DFT results

1. monoclinic platinum palladium nickel silicide (PtPdNi₂Si₄) (Pm, #6), (100) in-plane biaxial strain of -1.2%: PBEsol V/N 13.1 Å³ per atom
2. cubic perovskite SrVO₃, P = 12 GPa: PBE (remark: doubtful) maximum local spin moment 0.242 μ_B